Computed values

Zr2Ta2S6TeSe [Cm] by PET-OMAD-S (machine-learned potential) -> lowest optical phonon at the zone centre (negative if imaginary) 78.03 cm⁻¹
BaCaSeTe [R3m] by PET-MAD-S 1.6 (machine-learned potential) -> lowest optical phonon at the zone centre (negative if imaginary) 86.40 cm⁻¹
MgMn2Ti [P4/mmm] by DFT (PBEsol) (remark: doubtful) -> lowest optical phonon at the zone centre (negative if imaginary) 114.1 cm⁻¹
AlIrLu [P-62m], (0001) biaxial strain, ε = -3.6% by PET-OMAD-S (machine-learned potential) -> lowest optical phonon at the zone centre (negative if imaginary) 86.94 cm⁻¹
Fe2Pb2NaN3 [C2/c] by PET-OMat-S (machine-learned potential) -> lowest optical phonon at the zone centre (negative if imaginary) 16.44 cm⁻¹
Ta2LuYN4O2 [Fmm2] by MACE-MPA-0+D3(BJ) (machine-learned potential) -> lowest optical phonon at the zone centre (negative if imaginary) -199.0 cm⁻¹
In3Cd2ZnV [C2/m] by SevenNet-l3i5 (machine-learned potential) -> lowest optical phonon at the zone centre (negative if imaginary) -28.54 cm⁻¹
V2Zr2C3 [R3m] by PET-OMAD-S (machine-learned potential) -> lowest optical phonon at the zone centre (negative if imaginary) 99.03 cm⁻¹
C3H20N4S10 [Fmm2] by rVV10 -> lowest optical phonon at the zone centre (negative if imaginary) 19.22 cm⁻¹
GaAgSc [P-6m2] by DFT (PBEsol) -> lowest optical phonon at the zone centre (negative if imaginary) 94.11 cm⁻¹, reflectance at 589 nm 48.58 %, refractive index at 589 nm 2.123, extinction coefficient at 589 nm 2.600, refractive index at 193 nm 1.133, extinction coefficient at 193 nm 2.181
AlVLa2O6 [P4/mmm] by MACE-MPA-0 (machine-learned potential) -> lowest optical phonon at the zone centre (negative if imaginary) -166.6 cm⁻¹
HgCu2SiSe4 [I-42m] by WC -> lowest optical phonon at the zone centre (negative if imaginary) 29.12 cm⁻¹